DFT results

Crystal & Symmetry & Case & Theory & Ionisation energy [eV] \\
\hline
SnPt$_{2}$O$_{6}$ & C2/m & sheet, 1 layer & rVV10 & 7.2 \\